[AM05] CsI, (110)-oriented slab, ~11 Å thick, outermost Cs replaced by Rb: CBM depth below vacuum = 1.24 eV
[PBE0@PBE] SnO [Pmn21], sheet, 2 layers: CBM depth below vacuum = 2.64 eV; vs lab value: SnO (P4/nmm): electron affinity = 3.8 eV (printed film about 4 nm thick, UPS)
[DFT-PBEsol] InGaN2 (11-20) surface [P3m1, trigonal], t_film = 6.7 Å: CBM depth below vacuum = 4.62 eV
[optB86b-vdW] cassiterite (SnO2), (001) facet, t_film = 4.9 Å: CBM depth below vacuum = 6.01 eV; vs lab value: SnO2 (P42/mnm): electron affinity = 4.8 eV
[DFT (LDA)] 3R-MoSe2, nanosheet, 3-layer stack (remark: doubtful): CBM depth below vacuum = 4.35 eV
[DFT-PBE] TeO2 [P212121], (010) surface, 4.9 Å film: CBM depth below vacuum = 2.13 eV
[HSE06@PBE] Ga4AlAs5 (100) surface [Imm2, orthorhombic], t_film = 8.1 Å (remark: doubtful: the k-points may have missed a band edge, or a crossing of bands): CBM depth below vacuum = 3.78 eV
[DFT-PBEsol] SnGeTeSe, nanosheet (remark: doubtful): CBM depth below vacuum = 3.42 eV
[DFT-PBEsol] Bi2Sb2Se3Te3 (010) surface [Cm, monoclinic], t_film = 8.4 Å: CBM depth below vacuum = 3.92 eV
[DFT-PBEsol] Cr2Br5Cl, nanosheet (remark: doubtful): CBM depth below vacuum = 4.64 eV
[vdW-DF-C09] 1T-PtSe2, nanosheet, 3-layer stack: CBM depth below vacuum = 4.94 eV
[DFT-HSE06] Sn3GeO4, nanosheet (remark: doubtful): CBM depth below vacuum = 2.76 eV
[DFT-r2SCAN] CuTlSe2 [I-42d], (110) surface, 6.2 Å film: CBM depth below vacuum = 4.76 eV
[DFT-HSE06] Sn4S5Se3 [Pm], sheet, 2 layers (remark: doubtful): CBM depth below vacuum = 4.98 eV
[HSE06@PBE] trigonal LiNbO3 (11-20) surface, t_film = 5.2 Å: CBM depth below vacuum = 2.70 eV; vs lab value: LiNbO3 (R3c): electron affinity = 1.5 eV
[DFT-PBEsol] PbCdSTe [R3m], (11-20) surface, 6.4 Å film: CBM depth below vacuum = 3.29 eV